DFT results

formula & method & remark & result \\
\hline
V/ZrO₂ gate stack & r²SCAN with HSE06 band edges & a learned potential made the glass; doubtful & hole barrier 4.03 eV \\
orthorhombic Ag₃AsS₄(010)/orthorhombic Rb₂Se₃(110) stack & r²SCAN+rVV10 & - & work of separation 0.403 J/m²; shortest distance across 2.76 Å; interface dipole 1.24 eV \\
R-3m CuAlO2(01-12) on P21/c Ca3WO6(001) & r²SCAN+rVV10 with HSE06 band edges & - & valence offset (film less substrate) 1.77 eV; conduction offset (film less substrate) 0.647 eV \\
hexagonal ZnO(10-10)/trigonal SiO₂(10-10) heterointerface & r²SCAN+rVV10 with HSE06 band edges & - & valence offset (film less substrate) 1.45 eV; conduction offset (film less substrate) -3.89 eV \\
cubic NaBr(100)/cubic Ge(100) heterointerface & r²SCAN+rVV10 with HSE06 band edges & - & valence offset (film less substrate) -3.31 eV; conduction offset (film less substrate) 1.36 eV \\
P-6m2 MoC(10-10) on P63mc AlN(10-10), fit 2 & r²SCAN+rVV10 with HSE06 band edges & this method failed a lab check: a barrier's change between two metals on one substrate & electron barrier 2.71 eV; hole barrier 2.94 eV \\
orthorhombic Na₂S₅(011)/tetragonal Na₂HgO₂(001) heterointerface & r²SCAN+rVV10 with HSE06 band edges & - & valence offset (film less substrate) -0.102 eV; conduction offset (film less substrate) -0.112 eV \\
half-Heusler HoNiSb(110)/orthorhombic Gd₃NbO₇(100) heterointerface & r²SCAN+rVV10 with HSE06 band edges & 4f levels left out & valence offset (film less substrate) 3.76 eV; conduction offset (film less substrate) -0.0884 eV \\